r2SCANh predicts that Be4In5Ir3S16 (No. 2) has a theoretical minimum direct energy gap of 2.25 eV and a ρ_calc of 5.36 g cm⁻³.

r2SCAN meta-GGA predicts that O3OsRb2 (No. 176) has a theoretical minimum direct energy gap of 1.93 eV.

HSE06 hybrid DFT predicts that AgBaFSe (No. 67) has a theoretical minimum direct energy gap of 3.00 eV and a ρ_calc of 5.90 g cm⁻³.

r2SCAN+rVV10 gives Br6Na2Re (No. 225) a theoretical minimum direct energy gap of 1.74 eV.

r2SCANh predicts that HfO4Ta (No. 12) has a theoretical minimum direct energy gap of 1.46 eV, a ρ_calc of 9.71 g cm⁻³ and an energy above the lowest-energy combination of other phases of 86 meV per atom.

HSE06 hybrid DFT predicts that BaLi2P2Sr (No. 164) has a theoretical minimum direct energy gap of 1.84 eV.

HSEsol predicts that Ba2O6SrTe (No. 12) has a theoretical minimum direct energy gap of 5.66 eV and a ρ_calc of 6.33 g cm⁻³.

Experiment gives N5Ta3 (Cmcm) a density of 9.85 g/cm³. r2SCANh predicts that N5Ta3 (No. 63) has a theoretical minimum direct energy gap of 2.46 eV, a bandgap calculated with spin–orbit coupling (SOC) of 2.24 eV, a ρ_calc of 10.00 g cm⁻³ and an energy above the lowest-energy combination of other phases of -122 meV per atom.

HSE06 hybrid DFT gives F2GaHO (No. 1) a theoretical minimum direct energy gap of 6.20 eV.

r2SCAN+rVV10 gives Cs3NiO4 (No. 121) a theoretical minimum direct energy gap of 0.65 eV.

In the lab, GeN2Zn (orthorhombic, Pna21) shows a band gap of 3.3 eV (direct). HSE06 hybrid DFT predicts that GeN2Zn (No. 115) has a theoretical minimum direct energy gap of 2.46 eV.

HSE06 hybrid DFT gives Be2Sb2Sr (No. 164) a theoretical minimum direct energy gap of 1.41 eV.

HSEsol gives AgCs2Sb (No. 63) a theoretical minimum direct energy gap of 1.68 eV, a bandgap calculated with spin–orbit coupling (SOC) of 1.67 eV, a ρ_calc of 5.05 g cm⁻³ and an energy above the lowest-energy combination of other phases of -25 meV per atom.

r2SCAN+U predicts that CaNiPd3O8 (R-3m) has a theoretical minimum direct energy gap of 1.69 eV.

r2SCAN meta-GGA gives CoCsTaTe4 (No. 82) a theoretical minimum direct energy gap of 0.73 eV.

HSEsol gives NaAuBe2As2 (P-3m1) a theoretical minimum direct energy gap of 0.86 eV, a ρ_calc of 6.35 g cm⁻³ and an energy above the lowest-energy combination of other phases of 179 meV per atom.

PBE+U gives Ca2Co3Fe2O10 (No. 1) a theoretical minimum direct energy gap of 1.43 eV.

HSE06 hybrid DFT gives C5O10Rb4 (No. 38) a theoretical minimum direct energy gap of 4.84 eV.

HSE06 hybrid DFT predicts that HfOS (No. 156) has a theoretical minimum direct energy gap of 3.62 eV.

HSE06 hybrid DFT gives BiBrMgO2 (No. 99) a theoretical minimum direct energy gap of 4.36 eV.

HSE06 hybrid DFT predicts that Cs2Pb2O3 (I213) has a theoretical minimum direct energy gap of 2.51 eV.

r2SCAN meta-GGA predicts that Li2O7Si3 (No. 5) has a theoretical minimum direct energy gap of 5.38 eV.

HSEsol gives AlSi2Te6Tl (No. 5) a theoretical minimum direct energy gap of 1.73 eV, a ρ_calc of 4.70 g cm⁻³ and an energy above the lowest-energy combination of other phases of 66 meV per atom.

HSE06 hybrid DFT predicts that K2LiPS4 (No. 111) has a theoretical minimum direct energy gap of 3.89 eV and a ρ_calc of 1.15 g cm⁻³.